Calculations on polar Pca2₁ ZrO2 containing Sc on 6.25% of cation sites together with compensating O-site vacancies on 1.56% of O sites ((001) layer biaxially strained by -3%, one Zr30Sc2O63 quasirandom cell, no configurational averaging) with r2SCAN+rVV10 yield an effective CN of Sc of 6.3, an average bond length of Sc of 2.112 Å, an effective CN of Zr of 6.7, an average bond length of Zr of 2.119 Å, an effective CN of O of 3.4 and an average bond length of O of 2.117 Å.
With r2SCAN+rVV10, we obtain for w-AlN:Sc with Sc at 41.7% of cation sites, located in every other (0001) cation plane (relaxed lattice, Al28Sc20N48 simulation cell) an effective CN of Sc of 3.9, an average bond length of Sc of 2.045 Å, an effective CN of Al of 3.9, an average bond length of Al of 1.930 Å, an effective CN of N of 3.8 and an average bond length of N of 1.968 Å.
Calculations on polar orthorhombic (Pca21) HfO2 with Sc on 12.5% of the cation sites and compensating vacancies on 3.12% of the O sites ((001) film at -2% biaxial strain, one quasi-random Hf28Sc4O62 cell) with r2SCAN+rVV10 yield an effective CN of Sc of 6.2, an average bond length of Sc of 2.109 Å, an effective CN of Hf of 6.7, an average bond length of Hf of 2.109 Å, an effective CN of O of 3.4 and an average bond length of O of 2.109 Å.
With r2SCAN+rVV10, we obtain for polar Pca2₁ HfO2 containing Sc on 6.25% of cation sites together with compensating O-site vacancies on 1.56% of O sites (fully relaxed, single Hf30Sc2O63 SQS) an effective CN of Sc of 6.2, an average bond length of Sc of 2.135 Å, an effective CN of Hf of 6.7, an average bond length of Hf of 2.128 Å, an effective CN of O of 3.4 and an average bond length of O of 2.127 Å.